crystal & space group & theory & result \\
\hline
C$_{5}$H$_{5}$F$_{5}$O$_{2}$Zn & #2 & r²SCAN+rVV10 & mean Bader basin volume (Zn) 13.3 Å³; mean Bader basin volume (H) 7.2 Å³; mean Bader basin volume (C) 6.6 Å³; mean Bader basin volume (O) 14.9 Å³; mean Bader basin volume (F) 14.6 Å³ \\
CuAgSr$_{2}$Se$_{2}$F$_{2}$ & #115 & DFT (r2SCAN) & mean Bader basin volume (Ag) 19.0 Å³; mean Bader basin volume (Sr) 17.2 Å³; mean Bader basin volume (Cu) 14.7 Å³; mean Bader basin volume (Se) 28.8 Å³; mean Bader basin volume (F) 14.0 Å³ \\
Rh$_{4}$Mg$_{3}$La & #123 & DFT (r2SCAN) & mean Bader basin volume (La) 18.4 Å³; mean Bader basin volume (Mg) 5.5 Å³; mean Bader basin volume (Rh) 24.6 Å³ \\
VMgCsCl$_{6}$ & #5 & r²SCAN+U+rVV10 & mean Bader basin volume (Cs) 38.6 Å³; mean Bader basin volume (Mg) 5.4 Å³; mean Bader basin volume (V) 9.3 Å³; mean Bader basin volume (Cl) 31.4 Å³ \\
RaHCl3 & P21/c & r²SCAN+rVV10 & mean Bader basin volume (Ra) 30.2 Å³; mean Bader basin volume (H) 3.0 Å³; mean Bader basin volume (Cl) 33.8 Å³ \\
KSb & #19 & r²SCAN+rVV10 & mean Bader basin volume (K) 24.4 Å³; mean Bader basin volume (Sb) 51.7 Å³ \\
In$_{4}$Mg$_{7}$Ca$_{3}$ & #12 & DFT (r2SCAN) & mean Bader basin volume (Ca) 16.6 Å³; mean Bader basin volume (Mg) 12.7 Å³; mean Bader basin volume (In) 56.4 Å³ \\
Y2MgZn2 & P4/mbm & DFT (r2SCAN) & mean Bader basin volume (Y) 18.4 Å³; mean Bader basin volume (Mg) 14.0 Å³; mean Bader basin volume (Zn) 32.8 Å³ \\
SnBiSbO$_{6}$ & #163 & DFT (r2SCAN) & mean Bader basin volume (Bi) 18.1 Å³; mean Bader basin volume (Sn) 10.0 Å³; mean Bader basin volume (Sb) 9.0 Å³; mean Bader basin volume (O) 14.4 Å³ \\
BaEuAg2 & Pmn21 & DFT (r2SCAN) & mean Bader basin volume (Ba) 32.5 Å³; mean Bader basin volume (Eu) 26.1 Å³; mean Bader basin volume (Ag) 35.5 Å³ \\
Mo2CuAl5 & P4/mmm & DFT (r2SCAN) & mean Bader basin volume (Mo) 25.8 Å³; mean Bader basin volume (Cu) 14.1 Å³; mean Bader basin volume (Al) 10.0 Å³ \\
NiPd2Sn4 & R-3m & DFT (r2SCAN) & mean Bader basin volume (Ni) 14.3 Å³; mean Bader basin volume (Pd) 20.2 Å³; mean Bader basin volume (Sn) 21.7 Å³ \\